Simulation summary

formula & case & method & remark & result \\
\hline
amorphous HfO2 with 6.7 OH per nm² & reaction O-H* + HfCp2Me2 → O-Hf(C5H5)2Me* + CH4 (HfCp2Me2 = bis(cyclopentadienyl)dimethylhafnium) at a full inhibitor layer of butanethiol (bound by BuSH + OH* → C4H9S* + H2O; 3.3 per nm²), 1.19 nm² cell & ωB97M-V//r2SCAN+rVV10 & not checked against measurements; a surface atom is drawn up, over an unknown barrier; one patch of a glass that a learned potential made & reaction energy with the products still adsorbed, referenced to the separated reactants -0.49 eV \\
reaction Rh(CH3C(O)CHC(CH2)O)(acac)2* → Rh(acac)2* + CH3C(O)CHC(CH2)O* on Rh(111) precovered with 15.9 Si per nm² & 1.57 nm² cell, acac: acetylacetonate & optB88-vdW//rev-vdW-DF2 & this method puts whole depositions too far uphill & ΔE$_{rxn}$ (species adsorbed separately) -1.87 eV \\
elementary step CH$_3$OH* → CH$_3$O* + H* on CH$_2$CHCH$_2$-covered Mo(110) with 2.7 preadsorbed CH$_2$CHCH$_2$ per nm² & slab cell with a surface area of 1.12 nm² & optB88-vdW//rev-vdW-DF2 & not checked against measurements & ΔE$_{rxn}$ (species adsorbed separately) -1.60 eV \\
a-SiO$_2$ slab with 4.1 surface OH per nm² & reaction [C2H3O2]* + Ru(tmm)(CO)3 → [C2H3O2]Ru(tmm)(CO)2* + CO (Ru(tmm)(CO)3 = tricarbonyl(trimethylenemethane)ruthenium) at a full inhibitor layer of acetic acid (bound by AcOH + OH* → C2H3O2* + H2O; 3.4 per nm²), in-plane cell area 1.45 nm² & ωB97M-V//r2SCAN+rVV10 & not checked against measurements; one patch of a glass that a learned potential made; the slab has a lower form & reaction energy with the products still adsorbed, referenced to the separated reactants 0.49 eV; overall reaction energy, separated reactants to separated products 0.65 eV \\
clean cobalt (0001) surface & reaction HfCl4 → HfCl3* + Cl* at a full inhibitor layer of ethanol (bound by EtOH → C2H5O* + ½ H2; 5.4 per nm²), less one molecule per cell,, in-plane cell area 1.47 nm² & rev-vdW-DF2//r2SCAN+rVV10 & not checked against measurements; the inhibitors move aside, over an unknown barrier; the reference layer relaxed to a lower form & reaction energy with the products still adsorbed, referenced to the separated reactants -1.32 eV \\
amorphous Al2O3 with 7.2 OH per nm² & reaction GeH4 → GeH3* + H* (with the H going to the surface's O), 1.11 nm² cell & HSE06-D3(BJ)//r2SCAN+rVV10 & not checked against measurements; one patch of a glass that a learned potential made; the slab has a lower form & reaction energy to the adsorbed products relative to the separated reactants (annealed surface) 0.05 eV \\
the reaction CH2C(O)CHCHCHCH* → CHCHCHCHC(CH)O* + H* on Ir(211) & - & rev-vdW-DF2 & not checked against measurements & ΔE$_{rxn}$ (species adsorbed separately) -0.31 eV \\
formation of cyclo[C(CCH$_3$)CHCH(O)CHCH]* and H* from cyclo[C(CHCH$_3$)CHCH(O)CHCH]* on the Ru(10$\bar{1}$1) facet & - & rev-vdW-DF2 & not checked against measurements & ΔE$_{rxn}$ (species adsorbed separately) -0.23 eV \\
pristine TiN(100) & reaction toluidine → C7H8N* + H* (by C-H scission, on the surface's metal atoms; toluidine = p-toluidine), in-plane cell area 1.16 nm² & r2SCAN+rVV10 & not checked against measurements & reaction energy to the adsorbed products relative to the separated reactants (annealed surface) -0.66 eV \\
dimer-reconstructed Si(100)-(2×1) surface with each dimer atom capped by one H & etch step (*Ge)2(*SiH)SiH + H(g) → (*Ge)(*SiH)SiH2 + *Ge• (H• breaking the Si-Ge back bond, from the Si side; Ge in place of two of the site's Si neighbours), 1.18 nm² slab cell & HSE06-D3(BJ)//r2SCAN+rVV10 with a ωB97M-V cluster correction & not checked against measurements & energy change from the separated reactants to the product -1.18 eV \\
*CH$_4$ → *CH$_3$ + *H on Al$_3$Ta(110) (Al-terminated) & - & rev-vdW-DF2 & not checked against measurements & ΔE$_{rxn}$ (species adsorbed separately) 0.53 eV \\
reaction AlH3Cl* + Cu* → AlH2Cl* + CuH* on Cu(111) & - & r2SCAN+rVV10//rev-vdW-DF2 & this method puts whole depositions too far uphill & ΔE$_{rxn}$ (species adsorbed separately) 0.10 eV \\
amorphous Si$_3$N$_4$ with 4.3×10¹⁴ cm⁻² NH$_2$ and 4.3×10¹⁴ cm⁻² NH & reaction N-H* + Ru(dmbd)(CO)3 → N-Ru(CO)3(dmbd·H)* (Ru(dmbd)(CO)3 = tricarbonyl(2,3-dimethylbutadiene)ruthenium), in-plane cell area 1.16 nm² & r2SCAN+rVV10 & not checked against measurements; its edge-sharing tetrahedra may be unusually reactive; one patch of a glass that a learned potential made; the slab has a lower form & reaction energy with the products still adsorbed, referenced to the separated reactants 0.54 eV \\
Si$_{0.5}$Ge$_{0.5}$(100)(2×1) with one F per dimer atom & etch step (*Si)GeF3 + F(g) → *Si• + GeF4(g) (F• breaking the last Ge-Si back bond, from the Ge side; once the site has reacted with 2 F2), initial bond lengths at one Ge site: Ge–F 1.70, 1.74, 1.75 Å, Ge–Si 2.38 Å, cell area 1.22 nm² & rev-vdW-DF2//r2SCAN+rVV10 & not checked against measurements; one random arrangement of the alloy & overall reaction energy, separated reactants to separated products -3.05 eV \\
elementary step CH$_3$NHCH* + * → CH$_3$NHC* + H* on W(110) & - & rev-vdW-DF2 & not checked against measurements & ΔE$_{rxn}$ (species adsorbed separately) -0.61 eV \\
the reaction Mo(NH)(OH)* → Mo(NH)* + OH* on Mo/N-terminated β-Mo2N(001) & - & r2SCAN+rVV10//rev-vdW-DF2 & this method puts whole depositions too far uphill; the program warned about an electronic state & ΔE$_{rxn}$ (species adsorbed separately) 1.46 eV \\